ordered Al0.5Ga3.5C3 in Pm, No. 6; HSE06 hybrid DFT (remark: doubtful: it includes the strain energy of another functional's geometry); ΔH_mix relative to Al4C3 (R-3m) and Ga4C3 (R-3m) 6.079 meV atom⁻¹
Al3Ga5C6 in Pm; PBEsol+D3(BJ) (remark: doubtful: it includes the strain energy of another functional's geometry); ΔH_mix relative to Al4C3 (R-3m) and Ga4C3 (R-3m) 8.776 meV atom⁻¹